Computed values

PW91 predicts that tetragonal NiCoSi4 [P4/mmm] has a density of states within about 0.2 eV of the Fermi level of 0.200 states/eV per atom.

DFT-r2SCAN gives monoclinic Ni2Pd2SiGe3 [Pm] (+3% uniaxial strain parallel to [100]) a density of states within about 0.2 eV of the Fermi level of 0.349 states/eV per atom and a uniaxial stress, positive in tension of 3.075 GPa.

revPBE gives HfNb2Si3 [Cmmm] a density of states within about 0.2 eV of the Fermi level of 0.491 states/eV per atom.

DFT (LDA) gives orthorhombic Ti3NbSi2Ge2 [Pmmm] (+1% uniaxial strain parallel to [001]) a density of states within about 0.2 eV of the Fermi level of 0.623 states/eV per atom, an energy relative to the unstrained cell of 0.652 meV/atom and a uniaxial stress, positive in tension of 1.299 GPa.

DFT (LDA) predicts that PtPdNi2 [Cm] (spins alternating (100) planes) has a density of states within about 0.2 eV of the Fermi level of 2.410 states/eV per atom, a mean Fermi velocity of 1.805 10⁵ m/s and a largest spin moment on one atom of 0.000 μB.

AM05 predicts that PtIn2 [Fm-3m] has a density of states within about 0.2 eV of the Fermi level of 0.378 states/eV per atom, a mean Fermi velocity of 11.40 10⁵ m/s, a shear modulus (Hill average) of 31.45 GPa, a Young's modulus (Hill average) of 85.93 GPa, an elastic constant C11 of 144.7 GPa and an elastic constant C12 of 87.89 GPa.

PW91 gives trigonal FeCrSeTe [P3m1] (remark: doubtful) a density of states within about 0.2 eV of the Fermi level of 0.496 states/eV per atom and a spin polarisation near the Fermi level of 83.00 %.

DFT (LDA) gives rhombohedral TaSiC2 [R3m] a density of states within about 0.2 eV of the Fermi level of 0.394 states/eV per atom and a mean Fermi velocity of 3.703 10⁵ m/s.

DFT-PBEsol gives cubic MoV3 [Fm-3m] a density of states within about 0.2 eV of the Fermi level of 1.392 states/eV per atom and a mean Fermi velocity of 4.267 10⁵ m/s.

DFT (LDA) predicts that Cs2SnPCl [P-6m2] has a density of states within about 0.2 eV of the Fermi level of 0.489 states/eV per atom.

MS2 gives orthorhombic Al2NiTi [Pmn2_1] a density of states within about 0.2 eV of the Fermi level of 0.698 states/eV per atom.

DFT (LDA) predicts that rhombohedral NiTiSi4 [R-3m] (+0.5% uniaxial strain parallel to [11-20]) has a density of states within about 0.2 eV of the Fermi level of 0.337 states/eV per atom, an energy relative to the unstrained cell of 0.191 meV/atom and a uniaxial stress, positive in tension of 0.805 GPa.

revTPSS predicts that ω-zirconium has a density of states within about 0.2 eV of the Fermi level of 0.982 states/eV per atom and a mean Fermi velocity of 3.320 10⁵ m/s.

DFT (LDA) gives cubic Co4NbTi [F-43m] a density of states within about 0.2 eV of the Fermi level of 1.599 states/eV per atom and a largest spin moment on one atom of 0.001 μB.

WC predicts that orthorhombic Al2CuRu [Cmme] (under uniaxial strain of +2.4% in the [100] direction, other dimensions fixed) has a density of states within about 0.2 eV of the Fermi level of 0.519 states/eV per atom.

LAK gives cubic strontium molybdenum trioxide (SrMoO3) [Pm-3m] (under an applied pressure of 20 GPa) a density of states within about 0.2 eV of the Fermi level of 0.338 states/eV per atom.

DFT (LDA) predicts that TiS2 [P-3m1] has a density of states within about 0.2 eV of the Fermi level of 0.211 states/eV per atom and a mean Fermi velocity of 3.581 10⁵ m/s.

DFT-r2SCAN gives rhombohedral NbAlCSi [R3m] a density of states within about 0.2 eV of the Fermi level of 0.265 states/eV per atom and a mean Fermi velocity of 6.132 10⁵ m/s.

DFT-r2SCAN predicts that SrAg4PSb [R3m] has a density of states within about 0.2 eV of the Fermi level of 0.136 states/eV per atom.

DFT-PBEsol gives tetragonal NiPt2Fe [P4/mmm] (under an applied pressure of 1.5 GPa) a density of states within about 0.2 eV of the Fermi level of 0.829 states/eV per atom, a mean Fermi velocity of 3.454 10⁵ m/s, a spin polarisation near the Fermi level of -53.92 % and a largest spin moment on one atom of 3.200 μB.

DFT-PBEsol gives tetragonal Ta2SrPbO6 [P4/mmm] (remark: doubtful) a density of states within about 0.2 eV of the Fermi level of 0.365 states/eV per atom.

DFT-r2SCAN predicts that monoclinic CuNiTi2 [P2_1/m] (+1.5% uniaxial strain parallel to [001]) has a density of states within about 0.2 eV of the Fermi level of 0.621 states/eV per atom.

DFT-r2SCAN predicts that cubic TiHf3N4 [Pm-3m] has a density of states within about 0.2 eV of the Fermi level of 0.377 states/eV per atom, a shear modulus (Hill average) of 179.9 GPa, a Young's modulus (Hill average) of 447.2 GPa, an elastic constant C11 of 619.2 GPa, an elastic constant C12 of 125.6 GPa and an elastic constant C44 of 145.2 GPa.

DFT (LDA) gives orthorhombic MoTiHf2Si4 [Pmmm] (under an applied pressure of 4 GPa) a density of states within about 0.2 eV of the Fermi level of 0.629 states/eV per atom.